compound; symmetry; system; theory; remark; result
Pd5 S8(111) surface; F-43m; -; r²SCAN; -; E_surf 0.57 J/m^2
HfTi2N; P63/mmc; (20-21) surface; r²SCAN; -; E_surf 2.10 J/m^2
La2CdO4; Fd-3m; -; HSE06; -; atomic volume 18.1 A^3/atom
Co1 Cu1 Ge2 Zr2; Pmc21; -; r2SCAN+rVV10; -; "density 7.91 g/cm3; formation energy with respect to competing phases 10 meV atom⁻¹; crystal binding energy relative to isolated atoms 5.54 eV/atom; DOS(EF) 0.25 per eV per atom"
N4 Ti3 Zr1(201) surface; Cmmm; -; r²SCAN; -; E_surf 1.45 J/m^2
Ag1 Cd1 Cu1 Se4 Sn1; I-4; -; HSE06; -; "calculated smallest valence-to-conduction band separation at the same k-point 0.60 eV; calculated band gap with SOC 0.51 eV"
Ir1 O1 Y3; Cmcm; -; r²SCAN; -; magnetization M 0.00 Bohr magnetons per atom
Rh2 Th5; C2/c; -; r²SCAN; -; magnetization M 0.00 Bohr magnetons per atom
Cd1 S4 Zn3; P-43m; -; HSE06+D3; -; E_f -0.89 eV/atom
C1 V2; P-3m1; -; r²SCAN; -; "elongation ratio of the Wulff shape 1; flatness of the minimum-surface-energy crystal shape 1.04; largest {hkl} Wulff area fraction 63 %; mean surface energy of the equilibrium morphology 2.82 J/m^2; 5 nm particle formation energy -0.307 eV/atom; equilibrium morphology sphericity 0.90"
Hf24GeSi7O64; P-42m; -; r²SCAN; -; "density 9.14 g/cm3; formation energy with respect to competing phases 55 meV atom⁻¹; crystal binding energy relative to isolated atoms 7.42 eV/atom"
NaMo6Se8; R-3; (10-11) surface; r²SCAN; -; E_surf 0.33 J/m^2
C3 Ta2 Zr1; Immm; neutral point defect V(C), μ_C at the C-rich limit; r²SCAN; -; formation enthalpy 0.47 eV
Mg1 Nb8 O28 Sn7; C2; -; r2SCANh; -; "calculated band gap with SOC 2.95 eV; density 5.42 g/cm3; formation energy with respect to competing phases 127 meV atom⁻¹"
As1 Bi1 O5 Pb1; P-1; -; r²SCAN; -; "density 7.34 g/cm3; formation energy with respect to competing phases -6 meV atom⁻¹; crystal binding energy relative to isolated atoms 4.17 eV/atom"
beta-ZrSi(111) surface; Cmcm; -; r²SCAN; on (111), next to Si and Zr; "r2SCAN activation energy for dissociation of adsorbed H2 0.56 eV; ΔE‡_diss from H2(g) (r²SCAN) 0.21 eV; r2SCAN dissociative adsorption energy of H2 (adjacent fragments) -0.41 eV; energy of the H2 dissociation transition state with the r2SCAN functional 0.21 eV"
Ba2PbO3; P21/c; (100) surface; r²SCAN; -; ionization potential 3.34 eV
In1 Sb1 Se1; Pnma; -; r²SCAN; -; E_f -0.47 eV/atom
O7 Sc2 Ti2; C2/m; -; r²SCAN; -; "modulus of elasticity in shear 65 GPa; Young's modulus 173 GPa"
Cu2 Ga2 Tb1; P4/nmm; -; r²SCAN; -; K0 106 GPa
K4Zr5O12; P-3m1; -; r²SCAN; -; "density 4.34 g/cm3; formation energy with respect to competing phases -27 meV atom⁻¹; crystal binding energy relative to isolated atoms 6.33 eV/atom"
Ba1 O6 W2(100) surface; Cmcm; -; r²SCAN; -; E_surf 1.14 J/m^2
As2 F12 Mg1; P-4m2; -; HSE06+D3; -; "calculated smallest valence-to-conduction band separation at the same k-point 7.87 eV; calculated band gap with SOC 7.80 eV; density 3.23 g/cm3; formation energy with respect to competing phases 141 meV atom⁻¹"
Zr2TcAl; P4/mmm; (001) surface; r²SCAN; -; energy of hydrogen adsorption with the regularized-restored SCAN (r²SCAN) functional -0.70 eV
Ir2 O24 Sr7 Ti6 V1; P1; -; HSE06; -; calculated E_gap 1.35 eV
Cl15 Li2 Mn1 Zr6; I4/mmm; -; r2SCAN+rVV10; -; magnetization M 0.00 Bohr magnetons per atom
Mg2CdZnSe4; Pmn21; -; r²SCAN; -; atomic volume 25.9 A^3/atom
Cd4TeSe3; Pmm2; -; HSE06; -; "HSE06 hole complexity factor 1.3; HSE06 hole effective mass along the lightest direction 0.20 m₀; HSE06 hole effective mass along the heaviest direction 2.26 m₀; min[E_VB1(k) − E_VB2(k)] for the top two valence bands near the VBM (HSE06) 0.09 eV; assured valence-band Fermi surface complexity factor Nv*K* from HSE06 1.3; assured hole density-of-states effective mass (HSE06) 0.56 m₀"
MoHg8As7P8; P1; -; r2SCAN+rVV10; -; magnetization M 0.00 Bohr magnetons per atom
B8 F32 Ga7 Mn1; P1; -; r²SCAN; -; K0 10 GPa
Al3 Ge1 W2; P1; -; r²SCAN; -; atomic volume 15.0 A^3/atom
corundum-type Ti2O3; R-3c; ion: Cu, by: interstitial, directions: 1; r2SCAN (on a learned potential's structures, which DFT didn't relax again where its forces were small, with any size correction from that potential's own relaxations); -; migration energy Em of Cu_i along the easiest route 1.906 eV